{"formula": "ZnNiO2 (zinc nickel oxide)", "sg": "R-3m", "xc": "HSE06", "magnetic moment [μB per atom]": 0.0}
{"formula": "intermetallic TbCd3(10-10) surface", "sg": "P6_3/mmc", "xc": "r²SCAN", "workfunction [eV]": 4.0}